First-principles data

crystal  space group  case  method  remark  result
L12-ordered PtFe3  -  under biaxial strain of +2.4% in the (001) plane  PBEsol  -  ρ_calc 11.92 g/cm3; ⟨d_NN⟩ 2.589 Å; d_min(Fe–first shell) 2.589 Å; distance from iron to the furthest atom in its first coordination sphere 2.670 Å; perpendicular strain ε_⊥ along the (001) normal -3.888 %
NbTaAsN  Pc, monoclinic  -  PET-OMat-S (machine-learned potential)  without LO-TO splitting  highest-frequency Γ mode without LO–TO splitting 749 cm⁻¹
goethite (HFeO2)  Pnma, orthorhombic  ISPIN = 1  PBEsol  doubtful: it includes the strain energy of another functional's geometry  total energy with respect to the ferromagnetically initialised solution -194.6 meV per Fe atom
Sn2CuIn  P-6m2, hexagonal  in the AuCuSn2 lattice  TPSS  -  density of states within about 0.2 eV of the Fermi energy 0.385 states/eV per atom